According to DFT (PBEsol), M'-YTaO4 (space group #13) (-0.5% biaxial strain in the (010) plane) has a static dielectric constant of 16.1.